First-principles data

formula & system & functional & remark & result \\
\hline
Y-doped wurtzite Al0.75Sc0.25N with Y on 8.33% of cation sites & (0001) film at +2% biaxial strain, one quasi-random Al32Sc12Y4N48 cell, lowest unconstrained path found for polarization reversal in 48 formula units & HSE06 on r2SCAN+rVV10 geometries & - & calculated band gap (at the transition state) 3.69 eV \\
polar orthorhombic (Pca21) HfO2 with Gd on 6.25% of the cation sites and compensating vacancies on 1.56% of the O sites & (001) film at -2% biaxial strain, one quasi-random Hf30Gd2O63 cell & HSE06 on r2SCAN+rVV10 geometries & not checked against measurements; 4f levels left out & calculated band gap (counting any defect levels) 4.89 eV \\
monoclinic (P21/c) Hf0.5Zr0.5O2 with La on 3.12% of the cation sites and F on 1.56% of the anion sites & stress-free, one quasi-random Zr16Hf15LaO63F cell & r2SCAN+rVV10 & not checked against measurements & calculated band gap (counting any defect levels) 4.32 eV \\
12.5 cat% Y-doped polar orthorhombic ZrO2 (Pca21) with charge-compensating vacancies on 3.12% of the oxygen sites and dopants sequentially filling neighboring cation layers perpendicular to the c axis & stress-free, Zr28Y4O62 cell & r2SCAN meta-GGA & not checked against measurements; the polar phase is strongly distorted & calculated band gap (counting any defect levels) 4.10 eV \\
P42/nmc-phase Hf0.5Zr0.5O2 whose cation sites are 6.25% Ca and whose O sites are 3.12% vacant, the vacancies compensating the dopant & clamped to the polar phase's (111) plane at -2% biaxial strain, in its own lowest orientation, one quasi-random Hf15Zr15Ca2O62 cell & HSE06 on r2SCAN+rVV10 geometries & not checked against measurements; the tetragonal cell is distorted, and is tetragonal only on average & calculated band gap (counting any defect levels) 5.40 eV \\
antipolar orthorhombic (Pbca) ZrO2 with La on 12.5% of the cation sites and compensating vacancies on 3.12% of the O sites, with the dopants clustered on neighbouring sites & stress-free, Zr28La4O62 cell & DFT-LDA & not checked against measurements & calculated band gap (counting any defect levels) 3.49 eV \\
m-ZrO2 (P21/c) & clamped to the polar phase's (001) plane at -2% biaxial strain, in its own lowest orientation & r2SCAN+rVV10 & not checked against measurements & calculated band gap 4.27 eV \\
polar orthorhombic (Pca21) Hf0.5Zr0.5O2 with Gd on 12.5% of the cation sites and Nb on 12.5% of the cation sites & stress-free, one quasi-random Hf12Zr12Gd4Nb4O64 cell, uniform polarization reversal with the polar and spacer layers swapping roles & HSE06 on r2SCAN+rVV10 geometries & 4f levels left out & calculated band gap (at the transition state) 4.73 eV \\
iron-doped ZrO2 in the polar Pca2_1 phase, Fe on 18.8% of cation sites with compensating V_O on 4.69% of O sites & stress-free, one quasi-random Zr26Fe6O61 cell, lowest unconstrained path found for polarization reversal in 32 formula units & HSE06 on r2SCAN+rVV10 geometries & the saddle is unconfirmed & calculated band gap (at the transition state) 3.37 eV \\
Zn/Zr co-doped rocksalt GaN with 12.5% Zn and 12.5% Zr on the cation sites & stress-free, one quasi-random Ga36Zn6Zr6N48 cell & r2SCAN+rVV10 & the same calculation in HSE06 missed its lab check & calculated band gap (counting any defect levels) 1.53 eV \\
layered hexagonal (held flat) Al0.75Sc0.25N with La on 8.33% of the cation sites & clamped to the wurtzite phase's (0001) plane at +3% biaxial strain, one quasi-random Al32Sc12La4N48 cell & DFT (PBEsol) & the same calculation in HSE06 missed its lab check & calculated band gap (counting any defect levels) 1.43 eV \\
polar orthorhombic (Pca21) ZrO2 with Ti on 6.25% of the cation sites & (001) film at -2% biaxial strain, one quasi-random Zr30Ti2O64 cell, lowest unconstrained path found for polarization reversal in 32 formula units & HSE06 on r2SCAN+rVV10 geometries & - & calculated band gap (at the transition state) 4.75 eV \\
neodymium-doped HfO2 in the polar Pca2_1 phase, Nd on 6.25% of cation sites with compensating V_O on 1.56% of O sites & (001) film at -2% biaxial strain, one quasi-random Hf30Nd2O63 cell & HSE06 on r2SCAN+rVV10 geometries & not checked against measurements; 4f levels left out & calculated band gap (counting any defect levels) 4.97 eV \\
wurtzite GaN with Hf on 18.8% of the cation sites and compensating vacancies on 6.25% of the cation sites & stress-free, one quasi-random Ga36Hf9N48 cell & DFT-LDA & the same calculation in HSE06 missed its lab check & calculated band gap (counting any defect levels) 1.04 eV \\
orthorhombic antipolar HfO2 (space group No. 61, Pbca) containing neodymium on 18.8% of its cation sites and charge-balancing oxygen vacancies on 4.69% of its O sites & stress-free, one quasi-random Hf26Nd6O61 cell & HSE06 on r2SCAN+rVV10 geometries & not checked against measurements; the antipolar phase is strongly distorted; 4f levels left out & calculated band gap (counting any defect levels) 5.23 eV \\
perovskite SrTiO3 with 3 Sr replaced by La and 3 Ti by Al in a supercell of 8 formula units & one quasi-random cell, stress-free, space group P1 & DD-PBE0 on r2SCAN+rVV10 geometries & not checked against measurements & calculated band gap 3.55 eV \\